- wurtzite AlN [No. 186], vacancy–Hf defect pair (V_{N}–Hf_{Al}), charge +1, spin 1/2, about Cs symmetry, nucleus: Hf with 4 N at 2.04 to 2.88 Å, part of the defect and with the most spin: DD-PBE0 on HSE06 geometries net spin within the atom's Voronoi cell 0.354 electrons
- wurtzite ZnO [No. 186], vacancy–Ag defect pair (V_{Zn}–Ag_{Zn}), charge -2, spin 1/2, about Cs symmetry, nucleus: Ag with 4 O at 1.97 to 2.39 Å, part of the defect and with the most spin: DD-PBE0 on HSE06 geometries net spin within the atom's Voronoi cell 0.449 electrons
- 4H-SiC, Mo at an interstitial site (Mo_{i}), 4H polytype, charge +3, spin 3/2, about C3v symmetry, nucleus: Si with 4 C at 1.84 to 1.99 Å and 1 Mo at 2.55 Å, 2.55 Å from the atom with the most spin, mean of 3 alike: DD-PBE0 on HSE06 geometries (remark: the ground state is unsure) net spin within the atom's Voronoi cell 0.031 electrons
- tetragonal SrTiO3, Mo-for-Ti substitution (Mo_{Ti}), charge -1, spin 3/2, about C4h symmetry, nucleus: Mo with 6 O at 2.02 Å, part of the defect and with the most spin: DD-PBE0 on HSE06 geometries (remark: some of the distortion may be the host's own) net spin within the atom's Voronoi cell 1.761 electrons
- monoclinic ZrO2 [P21/c], Al on Zr's site next to Si on Zr's site, charge 0, spin 1/2, about C1 symmetry, nucleus: Si with 4 O at 1.64 to 1.66 Å, part of the defect, 2.89 Å from the atom with the most spin: DD-PBE0 on HSE06 geometries (remark: a lower, rearranged state exists) net spin within the atom's Voronoi cell -0.005 electrons
- monoclinic HfO2 [No. 14], Zr–N defect pair (Zr_{Hf}–N_{O}), charge 0, spin 1/2, on the O site with 3 Hf at a mean 2.08 Å, about C1 symmetry, nucleus: Hf with 6 O at 2.04 to 2.23 Å and 1 N at 2.10 Å, 2.1 Å from the atom with the most spin: PBEsol on HSE06 geometries (remark: this charge is never the stable one) net spin within the atom's Voronoi cell -0.001 electrons
- diamond cubic Si, Se–Se defect pair (Se_{Si}–Se_{Si}), charge +1, spin 1/2, about D3d symmetry, nucleus: Si with 3 Si at 2.32 to 2.35 Å and 1 Se at 2.40 Å, with the most spin, mean of 6 alike: DD-PBE0 on HSE06 geometries (remark: probably depends on the cell's size; sensitive to the k-mesh) net spin within the atom's Voronoi cell 0.052 electrons
- ordered Hf0.5Zr0.5O2 [No. 7], Sc-for-Hf substitution (Sc_{Hf}), polar orthorhombic phase, Hf and Zr in alternate (001) planes, charge 0, spin 1/2, about C1 symmetry, nucleus: Hf with 7 O at 2.03 to 2.25 Å, 2.25 Å from the atom with the most spin: HSE06 (remark: a lower, rearranged state exists) net spin within the atom's Voronoi cell -0.012 electrons, integrated p spin density inside the atomic PAW sphere -0.001 electrons, atomic d spin population ρd (PAW sphere) -0.011 electrons
- HfSiO4 [I41/amd], vanadium (V, which isn't a vacancy) on Hf's site, charge -2, spin 3/2, about C2v symmetry, nucleus: Si with 4 O at 1.60 to 1.64 Å, 3.73 Å from the atom with the most spin, mean of 2 alike: DD-PBE0 on HSE06 geometries net spin within the atom's Voronoi cell 0.005 electrons
- diamond-cubic Ge [Fd-3m], Al on Ge's site next to S on Ge's site, at the measured lattice, charge 0, spin 1/2, about C3v symmetry, nucleus: Ge with 4 Ge at 2.45 Å, 6.1 Å from the atom with the most spin, mean of 6 alike: r2SCAN on HSE06 geometries (remark: the cell is far too small for this state; sensitive to the k-mesh) net spin within the atom's Voronoi cell 0.013 electrons
- low quartz (SiO2), Na–B defect pair (Na_{i}–B_{Si}), charge +1, spin 1/2, about C1 symmetry, nucleus: Si with 4 O at 1.59 to 1.67 Å, 1.67 Å from the atom with the most spin: PBEsol on HSE06 geometries (remark: not fully relaxed) net spin within the atom's Voronoi cell -0.009 electrons
- rutile (TiO2), Ir-for-Ti substitution (Ir_{Ti}), charge +1, spin 1, about D2h symmetry, nucleus: O with 3 Ti at 1.88 to 1.99 Å, 5.39 Å from the atom with the most spin, mean of 4 alike: r2SCAN on HSE06 geometries net spin within the atom's Voronoi cell 0.005 electrons
- hexagonal La2O3 [No. 164], Sr–Al defect pair (Sr_{La}–Al_{La}), charge 0, spin 1/2, about C1 symmetry, nucleus: La with 7 O at 2.36 to 2.78 Å, 2.71 Å from the atom with the most spin: PBEsol on HSE06 geometries (remark: a lower, rearranged state exists) net spin within the atom's Voronoi cell -0.005 electrons
- monoclinic Ga2O3, vacancy–Hf defect pair (V_{Ga}–Hf_{Ga}), charge -1, spin 1/2, on the Ga site with 4 O at a mean 1.84 Å and the Ga site with 4 O at a mean 1.84 Å, about Cs symmetry, nucleus: Hf with 6 O at 2.04 to 2.08 Å, part of the defect, 3.74 Å from the atom with the most spin: HSE06 (remark: this charge is never the stable one) net spin within the atom's Voronoi cell 0.000 electrons
- bixbyite Y2O3, Cl-for-O substitution (Cl_{O}), charge -1, spin 1, about C1 symmetry, nucleus: Y with 5 O at 2.18 to 2.45 Å and 1 Cl at 2.66 Å, with the most spin: PBEsol on HSE06 geometries net spin within the atom's Voronoi cell 0.251 electrons
- ZrSiO4 [I41/amd], Al on Si's site next to P on Si's site, charge +1, spin 1/2, about Cs symmetry, nucleus: Si with 4 O at 1.63 Å, 3.32 Å from the atom with the most spin: PBEsol on HSE06 geometries net spin within the atom's Voronoi cell -0.001 electrons